DFT results

formula, symmetry, case, method, remark, result
InP, No. 186, twin-like I3 (T2) stacking fault on (0001) planes, LDA on r2SCAN geometries, not checked against measurements, planar fault energy -26.9 mJ/m²
beta-Si₃N₄, -, "(P(Si) + Hᵢ) complex, total magnetization (μB): 0 for q = +2, 1 for q = +1, metastable minimum for q = +2", r2SCAN, it has rearranged away from the named sites; one charge is never the lowest (negative U); the pair isn't bound at some charges, ΔQ (+2/+1) 1.90 amu^½ Å; maximum atomic displacement between charge states +2 and +1 1.16 angstrom
amorphous InGaZnO4, -, "O atom (bonded to 3 Ga; 2.76 Å from the defect) at an O vacancy holding one H (charge -1; as H on metal; the missing O was bonded to 1 In and 2 Ga; nearest metals Ga at 1.5 Å, Zn at 1.6 Å, Zn at 2.3 Å, Ga at 2.5 Å and Ga at 3.0 Å)", LAK on r2SCAN geometries, "such values missed their lab check; a learned potential made the glass; metals trap two of the electrons, and in HSE06 such forms are almost never as stable as charge +1", electric quadrupole coupling constant C_Q of the O-17 nucleus 4.70 MHz
α-cristobalite SiO2(101) with 4.9 single silanols per nm², -, "surface O atom (bonded to Si, and to Hf of the adsorbate; 0.4 Å below the adsorbate-free surface's top heavy atom) beside the adsorbed product of the step Hf-O-H* + InMe3 → Hf-O-InMe2* + CH4 (earlier: HfCl4 binds at O-H and loses Cl as HCl, then H2O replaces the grafted group's Cl with OH, releasing HCl (three times)), coverage 0.61 per nm²", r2SCAN+rVV10, the product may have lower forms, d(O–Si) 1.61 angstrom; bond length between surface O and adsorbate Hf 1.94 angstrom